α-GeSe (Pnma), I on Se's site, with the pure elements as reservoirs | r²SCAN+rVV10 with HSE06 band edges (remark: not checked against measurements) | E_form (EF at midgap) 0.92 eV | stable charge state q at midgap EF 1 e
Si(100)-(2×1), with one Cl on each dimer atom, etch step (*Si)2(*SiCl)SnCl + Cl(g) → Sn-Cl-Si, with the radical bridging the two atoms whose bond has parted (Cl• breaking the Sn-Si back bond, from the Sn side; Sn in place of the reacting Si atom), 1.18 nm² cell | RPBE//r²SCAN+rVV10 (remark: r2SCAN+rVV10 missed its lab check on barriers; a barrierless path may exist; its electronic state is in doubt; other bonds change too; semilocal DFT tends to lower or remove radicals' barriers; the saddle may be that of another motion; without the halogen atom's spin-orbit coupling) | energy of the transition state relative to the isolated reactants 0.15 eV
splitting of the silicon model compound Si(SiH3)2(OH)-SiH3 at the Si-Si bond by the OH⁻ anion in water, 4 additional explicit water molecules, 1 M etchant, associative mechanism | LC-ωPBE-D3(BJ)/SMD//B3LYP-D4 (remark: this method missed its lab check) | Gibbs free energy barrier at 25 °C (largest rise from the reactants or any preceding minimum) 56.0 kJ mol⁻¹ | log10 of the Eyring rate constant per bond (s⁻¹) at 25 °C and 1 M etchant 3.0
reaction MoH2Cp2* → MoHCp2* + H* on Mo(110) precovered with 11.4 O per nm², in-plane cell area 1.75 nm² | rev-vdW-DF2 (remark: this method missed its lab check on clean surfaces' barriers; an adsorbate's ring lies on the surface, and has nearly left its metal; the layer has a lower arrangement that the search missed; the barrier may be far too high, as the path may not begin at the reactant's lowest pose; the layer rearranges into a higher form than its reference, and a lower one may exist; only an estimate, as no saddle converged) | ETS − EIS, with the adsorbed reactant as initial state 0.76 eV
unfunctionalized AlN(10-10), ordered monolayer of the carboxylic acid C7HF5O2 (R-COOH → RCOO* + H*, R = pentafluorophenyl, H* on a surface anion), Γ = 3.24 molecules nm⁻², 2/cell | rev-vdW-DF2 (remark: this kind of calculation missed its lab check; such tilts were far too large) | average inclination of the tails to the substrate normal 34.5 deg
the gas-phase protolysis Co(EtCp)2 + HCl → Co(EtCp)Cl + EtCpH, EtCpH: 1-ethylcyclopentadiene | PBE0-D3(BJ)//ωB97X-D3(BJ) (remark: the same calculation in ωB97M-V missed its lab check on transition metals' reaction enthalpies) | enthalpy of reaction at 298 K -2.7 kJ mol⁻¹
amorphous In-Ga-Zn oxide (In:Ga:Zn = 10:1:1), Ga atom (bonded to 4 O; 3.60 Å from the defect) at interstitial H (charge -1; as H on metal; nearest metals In at 1.9 Å, In at 2.0 Å, Zn at 2.5 Å, In at 3.0 Å and In at 3.6 Å) | HSE06 on r²SCAN geometries (remark: such values missed their lab check; a learned potential made the glass; usually not the lowest form at this charge) | ⁷¹Ga C_Q -19.6 MHz
interstitial O near the interface of amorphous HfO2 on amorphous InGa3Zn2O8, 5.9 Å into the amorphous InGa3Zn2O8 from interface 1, bonded to 1 Ga + 1 O + 1 Zn at charge 0, bonded to 3 Ga at charge -2 | HISS (remark: one site in one model; a metastable level in HSE06; includes a wider rearrangement of the stack; the defect moves or rebonds away from this site; not converged with the cell's size; its depth differs with its charge; the same calculation in HSE06 missed its lab check) | (-1/-2) charge transition level above the a-InGa3Zn2O8 VBM 1.60 eV
gas-phase ligand exchange between ReF6 and BCl3 to form ReClF5 and BCl2F | ωB97X-D3(BJ) | entropy of reaction at 298 K and 1 bar 17.8 J/(mol K) | ΔZPE of reaction 3.0 kJ mol⁻¹
4H-SiC, (Ti_Si–C_Si) defect complex, 4H polytype, charge -1, spin 1/2, on the quasi-cubic site of Si and the quasi-cubic site of Si, about C1 symmetry, nucleus: Si with 4 C at 1.83 to 1.90 Å, 3.03 Å from the atom with the most spin | r²SCAN on HSE06 geometries | spin density integrated over the atom's Voronoi cell 0.012 electrons
(101) surface of α-cristobalite SiO2 with 4.9 Q³ silanols/nm², band of the O-C stretch of CH3 bonded to O (mixed with the Hf-O stretch of O bonded to C and Hf; the highest in wavenumber of 3 such; one mode per cell) at the reacting site before the step O-Hf(OMe)3* + H2O → O-Hf(OH)(OMe)2* + MeOH (earlier: Hf(OMe)4 monomer binds at O-H and loses OMe as MeOH), in-plane cell area of 1.6 nm² | DFT-PBEsol (remark: such values missed their lab check in r2SCAN+rVV10) | harmonic vibrational frequency 1210 cm-1
formation of the NiPr2⁻ fragment ion from gas-phase ScCl2(NiPr2)⁻ by neutral loss of ScCl2 | ωB97M-V//ωB97X-D3(BJ) (remark: not checked against measurements) | dissociation energy at 0 K 4.22 eV
amorphous Ga-Zn oxide (Ga:Zn = 1:2), Ga atom (bonded to 4 O; 2.60 Å from the defect) at an O vacancy (charge +2; the missing O was bonded to 2 Ga and 2 Zn; nearest metals Zn at 2.1 Å, Ga at 2.5 Å, Ga at 2.6 Å, Ga at 2.6 Å and Zn at 2.7 Å) | HSE06 on r²SCAN geometries (remark: such values missed their lab check; a learned potential made the glass) | ⁷¹Ga C_Q 12.6 MHz
aqueous oxidation of the Si-As bond of SiH2(OH)-AsH2 (a cluster model of arsenic-doped silicon) by H2O2 with HF, 3 further explicit waters, etchant at 1 mol/L, its parts already together, a second alternative to the lowest path found, multistep oxidation | PBE0-D3(BJ)/SMD//B3LYP-D4 (remark: this method missed its lab check) | Gibbs free energy barrier at 25 °C (largest rise from the reactants or any preceding minimum) 92.5 kJ mol⁻¹
NbCl5/Si-terminated NbSi2(10-12) with an Cl precoverage of 7.8 nm⁻², in-plane cell area 1.53 nm² | optB88-vdW//rev-vdW-DF2 (remark: the same calculation in rev-vdW-DF2 missed its lab check on clean surfaces; the surface itself rearranges; the layer has a lower arrangement that the search missed) | binding energy to the surface (negative if bound) -0.62 eV
scandium and molybdenum co-doped ZrO2, antipolar orthorhombic phase (Pbca), at 12.5% and 6.25% of cation sites, respectively, zero stress, one Zr26Sc4Mo2O64 special quasirandom structure (SQS) | r²SCAN+rVV10 (remark: not checked against measurements) | pseudocubic short-axis length 5.015 Å | middle pseudocubic lattice parameter 5.066 Å | longest cell edge in the pseudocubic setting 5.243 Å
Al3Zr (Pm-3m), interstitial C next to a vacancy of Al | RPBE (remark: not checked against measurements) | formation energy relative to the most stable C site in the extreme Al-rich limit, where a native defect has zero formation energy 0.59 eV | formation energy relative to the most stable C site in the extreme Zr-rich limit, where a native defect has zero formation energy 0.22 eV | defect formation energy relative to the lowest-energy C site, with chemical potentials halfway between their extremes 0.40 eV
added nitrogen atom in amorphous Ir45Ta55, one supercell, lowest-energy site, neighbors Ta 2.08, Ta 2.12, Ta 2.18, Ta 2.23, Ta 2.31, Ta 2.48 Å | DFT (r2SCAN) (remark: a learned potential made the glass) | N vibrational frequency (frozen host, lowest of three modes) 348 cm-1 | middle of the three N normal-mode frequencies in a rigid host 519 cm-1 | N vibrational frequency (frozen host, highest of three modes) 595 cm-1
InP, diffusion of P-site N via P vacancies, path: the lowest for long-range travel, charge -1 | DD-r²SCAN | migration energy barrier 2.07 eV
a-InGaZnO4 terminated by OH at an areal density of 6.9 nm⁻², band of the Si-H stretch of SiH2 bonded to N and O (the higher in wavenumber of 2 such; one mode per cell) at the reacting site before the step O-H* + O-SiH2(NEt2)* → (O)2SiH2* + HNEt2 (earlier: SiH2(NEt2)2 binds at O-H and loses NEt2 as HNEt2), in-plane cell area of 1.2 nm² | DFT-PBEsol (remark: not checked against measurements; one small patch, and a learned potential made the glass; rough, from few k-points) | total in-plane IR intensity per cell (both components added) 120 km/mol
H-Ge(110) surface with each top Ge atom singly terminated, etch step F2(g) → 2 F (together on the site's own Ge), with the surface's Ge-Ge (the named bond) and Ge-F parted, and Ge-F formed (the first reaction of F2 near the Ge-Ge back bond of (*Ge)(*GeH)2GeF), simulation cell of 1.36 nm² | r²SCAN+rVV10 (remark: its k-points omit Γ, so the gap may be too wide) | highest occupied level of the slab relative to the vacuum level before reaction -5.18 eV | energy of the lowest unoccupied state of the initial slab, referenced to vacuum -3.05 eV
clean m-HfO2(001), surface Hf atom (bonded to 6 O; 0.9 Å below the adsorbate-free surface's top heavy atom) beside reacted H2O2 (split into HO2 (on Hf) and H (on O)), adsorbed at an areal density of 0.95/nm² | r²SCAN ΔSCF on r²SCAN+rVV10 geometries (remark: its lab check passed, but had no case like this; the surface is metastable, as it has a lower form; other products may be lower; less sure for a transition metal in a compound) | Hf 4f7/2 chemical shift referenced to the substrate's own Hf 4f7/2 line 0.05 eV | Hf 4f7/2 XPS shift due to initial-state effects, measured from the substrate's own peak -0.16 eV | final-state relaxation term in BE(Hf 4f7/2) − BE(substrate Hf 4f7/2) 0.21 eV
non-crystalline In-Ga oxide of metal composition In:Ga = 2:1, O atom (bonded to 2 In and 1 Ga; 2.53 Å from the defect) at interstitial H (charge -1; as H on metal; nearest metals In at 1.8 Å, In at 1.8 Å, Ga at 3.0 Å, Ga at 3.1 Å and In at 3.3 Å) | LAK on r²SCAN geometries (remark: such values missed their lab check; a learned potential made the glass; usually not the lowest form at this charge) | ¹⁷O quadrupole coupling constant (C_Q) 4.63 MHz
NH3* on PhEt-covered Ru(10-15) (1.8 PhEt nm⁻²), 1.69 nm² cell, PhEt: ethylbenzene | rev-vdW-DF2 | net atoms-in-molecules (AIM) charge of the adsorbate 0.10 e | work function change upon adsorption, ΔΦ -0.31 eV | wavenumber of the stiffest harmonic adsorbate mode 3430 cm-1